Calculated properties

formula  case  method  remark  ¹¹B Fermi contact term A_iso [MHz]  A_dip(¹¹B) (A∥ = A_iso + 2A_dip) [MHz]
cubic BN  B-site vacancy (V_B), charge 0, spin 3/2, about Td symmetry, nucleus: B with 4 N at 1.56 Å, 2.88 Å from the atom with the most spin, mean of 12 alike  HSE06  in a test radical the isotropic part was over 25% off the all-electron value  -0.73  0.31